Calculated properties

When Al(N(CH3)2)2(acac) adsorbed on the Al/Ru-terminated RuAl(110) surface (acac: acetylacetonate) is calculated with RPBE//rev-vdW-DF2 (remark: the same calculation in rev-vdW-DF2 missed its lab check), the adsorption energy, with more negative values meaning stronger binding is 0.15 eV and the ΔEf (vs. Al(s), CH4(g), H2O(g), NH3(g), H2(g)) is 9.02 eV.